Calculated properties

DFT-PBEsol predicts that ordered RbGeP0.5As0.5 [No. 156] has an elastic constant C33 of 62.39 GPa, an elastic constant C44 of 22.01 GPa, a Poisson's ratio (Hill average) of 0.236, a longitudinal speed of sound in a polycrystal of 3.928 km/s, a transverse speed of sound in a polycrystal of 2.310 km/s and an elastic Debye temperature of 253.1 K.
DFT-r2SCAN gives Au2 Mo3 [No. 139] (cell parameters taken from Nb3Au2) an elastic constant C33 of 150.4 GPa, an elastic constant C44 of 68.14 GPa, a Poisson's ratio (Hill average) of 0.295, a longitudinal speed of sound in a polycrystal of 3.745 km/s, a transverse speed of sound in a polycrystal of 2.019 km/s and an elastic Debye temperature of 257.5 K.
DFT-PBEsol predicts that Na4 O5 W1 [No. 79] has an elastic constant C33 of 45.97 GPa, an elastic constant C44 of 40.62 GPa, a Poisson's ratio (Hill average) of 0.243, a longitudinal speed of sound in a polycrystal of 4.160 km/s, a transverse speed of sound in a polycrystal of 2.425 km/s and an elastic Debye temperature of 344.4 K.
DFT-r2SCAN gives Hf1 Sc2 Zn3 [No. 123] an elastic constant C33 of 126.1 GPa, an elastic constant C44 of 80.77 GPa, a Poisson's ratio (Hill average) of 0.279, a longitudinal speed of sound in a polycrystal of 4.755 km/s, a transverse speed of sound in a polycrystal of 2.634 km/s and an elastic Debye temperature of 332.4 K.
DFT-PBEsol predicts that As3 Be4 Rb1 [No. 123] (cell parameters taken from CsBe4As3) has an elastic constant C33 of 61.91 GPa, an elastic constant C44 of 20.91 GPa, a Poisson's ratio (Hill average) of 0.213, a longitudinal speed of sound in a polycrystal of 4.465 km/s, a transverse speed of sound in a polycrystal of 2.697 km/s and an elastic Debye temperature of 336.8 K.
DFT-PBEsol gives O5 Sc2 Sr2 [No. 123] an elastic constant C33 of 164.4 GPa, an elastic constant C44 of 45.12 GPa and a Poisson's ratio (Hill average) of 0.383.
DFT-r2SCAN predicts that ordered ScGa0.5Al1.5 [No. 166] has an elastic constant C33 of 188.6 GPa, an elastic constant C44 of 77.97 GPa, a Poisson's ratio (Hill average) of 0.185, a longitudinal speed of sound in a polycrystal of 7.218 km/s, a transverse speed of sound in a polycrystal of 4.486 km/s and an elastic Debye temperature of 565.0 K.
HISS predicts that TaWB [P4/mbm] has an elastic constant C33 of 558.3 GPa, an elastic constant C44 of 208.9 GPa, a Poisson's ratio (Hill average) of 0.225, a longitudinal speed of sound in a polycrystal of 6.085 km/s, a transverse speed of sound in a polycrystal of 3.626 km/s and an elastic Debye temperature of 511.1 K.
DFT-PBEsol gives Ba1 O8 Ti1 V2 [No. 164] an elastic constant C33 of 101.5 GPa, an elastic constant C44 of 29.83 GPa, a Poisson's ratio (Hill average) of 0.308, a longitudinal speed of sound in a polycrystal of 5.686 km/s, a transverse speed of sound in a polycrystal of 2.995 km/s and an elastic Debye temperature of 401.2 K.
DFT-r2SCAN predicts that Ta2NiSi2 [P4/mbm] has an elastic constant C33 of 298.9 GPa, an elastic constant C44 of 154.3 GPa, a Poisson's ratio (Hill average) of 0.294, a longitudinal speed of sound in a polycrystal of 5.652 km/s, a transverse speed of sound in a polycrystal of 3.054 km/s and an elastic Debye temperature of 419.4 K.
optB88-vdW predicts that SrPbTe2 [P4/mmm] has an elastic constant C33 of 102.1 GPa, an elastic constant C44 of 12.36 GPa, a Poisson's ratio (Hill average) of 0.265, a longitudinal speed of sound in a polycrystal of 3.305 km/s, a transverse speed of sound in a polycrystal of 1.869 km/s and an elastic Debye temperature of 186.8 K.
DFT-PBEsol predicts that Li2 O2 Sr1 [No. 164] has an elastic constant C33 of 184.4 GPa, an elastic constant C44 of 63.41 GPa, a Poisson's ratio (Hill average) of 0.235, a longitudinal speed of sound in a polycrystal of 6.469 km/s, a transverse speed of sound in a polycrystal of 3.809 km/s and an elastic Debye temperature of 550.9 K.
DFT-r2SCAN predicts that Y3Sb2Te [P-3m1] has an elastic constant C33 of 97.02 GPa, an elastic constant C44 of 53.04 GPa, a Poisson's ratio (Hill average) of 0.243, a longitudinal speed of sound in a polycrystal of 4.406 km/s, a transverse speed of sound in a polycrystal of 2.567 km/s and an elastic Debye temperature of 273.4 K.
DFT-PBEsol gives Cl6 K1 Rb1 Ti1 [No. 82] (cell parameters taken from RbKZrCl6) an elastic constant C33 of 8.28 GPa, an elastic constant C44 of 1.65 GPa, a Poisson's ratio (Hill average) of 0.297, a longitudinal speed of sound in a polycrystal of 1.959 km/s, a transverse speed of sound in a polycrystal of 1.052 km/s and an elastic Debye temperature of 114.4 K.
DFT-PBEsol predicts that Cs1 Mg4 P2 Sb1 [No. 123] has an elastic constant C33 of 39.35 GPa, an elastic constant C44 of 7.51 GPa, a Poisson's ratio (Hill average) of 0.258, a longitudinal speed of sound in a polycrystal of 3.906 km/s, a transverse speed of sound in a polycrystal of 2.232 km/s and an elastic Debye temperature of 245.9 K.
DFT-PBEsol predicts that Al4 In2 Lu1 Y1 [No. 123] has an elastic constant C33 of 147.2 GPa, an elastic constant C44 of 57.70 GPa, a Poisson's ratio (Hill average) of 0.199, a longitudinal speed of sound in a polycrystal of 4.896 km/s, a transverse speed of sound in a polycrystal of 3.002 km/s and an elastic Debye temperature of 363.6 K.